Calculated properties

Q: What does AMSET without the carriers' screening of phonons (r2SCAN's bands fitted to HSE06's, with spin-orbit coupling) give for ZnSb₂ (Pna2₁) (temperature: 900, bands: hse06, carriers: electrons, doping: 19)?
A: The 1/τ_POP (electrons, pure crystal, 900 K) is 24.8 per ps and the Seebeck coefficient calculated with AMSET at 900 K and an electron concentration of 10¹⁹ cm⁻³ is -435 uV/K.